Simulation summary

According to BLYP, neutral Al_i in In3GaAl2P6 [P-4m2, no. 115] (simulation box of 24 atoms) has a theoretical gap between filled and empty levels of 0.000 eV. According to DFT-PBEsol, Mn_Bi in a sheet of BiSbSe3 (doped with 25% manganese) has a theoretical gap between filled and empty levels of 0.000 eV. According to DFT-PBEsol, Zn substituting for In (4-fold site) in In2CS [R3m] (1 in 14) has a theoretical gap between filled and empty levels of 0.000 eV. According to DFT (LDA), neutral V_Se in HfSiSe [P4/nmm, no. 129] (biaxially strained by -1% in the (001) plane, cell of 24 atoms) has a theoretical gap between filled and empty levels of 0.000 eV. According to DFT (LDA), an atomically thin sheet of ordered Sn0.5Ge0.5Sb2Te4 has a theoretical gap between filled and empty levels of 0.183 eV. At the rVV10 level, P_Te (next to 3 Mo) in ordered W0.5Mo0.5Te2 [P-6m2, no. 187] (1 in every 16 substituted) (remark: doubtful: the moment doesn't fit the electron count, so bands are partly filled on this k-mesh) shows a theoretical gap between filled and empty levels of 0.000 eV. At the DFT-HSE06 level, neutral V_P in 2H-AlP (simulation box of 36 atoms) shows a theoretical gap between filled and empty levels of 0.000 eV and a largest spin moment on one atom of 0.137 μB. According to PBEsol0, In_Ge in ZrGeO4 [P4/nbm, no. 125] (1 in every 4 substituted) has a theoretical gap between filled and empty levels of 0.000 eV, a net spin moment of the cell of 1 μB and a largest spin moment on one atom of 0.137 μB.